First-principles data

DFT-PBEsol run on triclinic Ti3Au3Zn3Al2Ga (P-1) finished: formation enthalpy = -0.41 eV/atom
DFT-HSE06 run on tetragonal V5CoSi2 (P-4m2) finished: formation enthalpy = -0.49 eV/atom
DFT-PBEsol run on monoclinic pentacopper silicide (C2/m) finished: formation enthalpy = -0.08 eV/atom
DFT-HSE06 run on monoclinic CaSF (C2/m) finished: formation enthalpy = -2.65 eV/atom
PBEsol+D3 run on Al3P2Sb (Immm) (remark: doubtful: it includes the strain energy of another functional's geometry) finished: formation enthalpy = -0.23 eV/atom
TM run on cubic NbCo2Ag (Fm-3m) finished: formation enthalpy = 0.15 eV/atom
rev-vdW-DF2 run on tetragonal CdSn2O3 (P4mm) finished: formation enthalpy = -1.21 eV/atom
DFT-HSE06 run on trigonal Mg4Pb (P-3m1) (remark: doubtful: it includes the strain energy of another functional's geometry) finished: formation enthalpy = 0.00 eV/atom
revTPSS run on orthorhombic BaPbZr2O6 (Amm2) finished: formation enthalpy = -2.93 eV/atom
DFT (LDA) run on trigonal CoAu2Sn2 (P3m1) (remark: doubtful: it includes the strain energy of another functional's geometry) finished: formation enthalpy = -0.04 eV/atom
DFT-r2SCAN run on CaAuMg3 (I4mm) finished: formation enthalpy = -0.33 eV/atom
DFT-r2SCAN run on triclinic In2SnGeTe4 (P1) (remark: doubtful: it includes the strain energy of another functional's geometry) finished: formation enthalpy = -0.24 eV/atom